Calculated properties

- HgBe7S6Se2 (P3m1): DFT-PBEsol calculated direct band gap 1.179 eV
- Au2AlBSe4 (I-4), on the lattice of Ag2AlBSe4: DFT-HSE06 calculated direct band gap 1.244 eV, direction-averaged hole mass mh (harmonic mean) 0.656 m_e
- CePt (Pm-3m): PET-OMat-S (machine-learned potential) E_form -1.0 eV atom⁻¹; vs observed: CePt (Cmcm): formation enthalpy = -207.6 kJ/mol, or -1.076 eV/atom (298 K, high temperature calorimetry)
- Ru2TaVO8 (Imm2), +1.2% biaxial strain in the (010) plane: DFT-r2SCAN unit cell dimension a 6.687 Å, cell parameter along the b axis 6.621 Å, c 5.816 Å, density ρ 7.249 g/cm³, ⟨dNN⟩ 1.932 Å, d_min(V–first shell) 1.837 Å
- Ba6SiGeO2 (I-42m), +3% uniaxial strain along [110], other dimensions held: mBEEF calculated direct band gap 0.402 eV
- Ca2CuWO6 (C2/m), on the lattice of Sr2CuWO6: DFT-r2SCAN ⟨dNN⟩ 2.021 Å, mean distance between the calcium site and the 7 closest atoms 2.540 Å
- C6H8N2Te2 (P2_1/c), at 4.5 GPa: r2SCAN+D3(BJ) cell volume per atom 10 Å^3/atom
- NiTiPt (Imma), at 4.5 GPa: DFT (LDA) mean density of states in a window of roughly ±0.2 eV centred on EF 0.578 states/eV per atom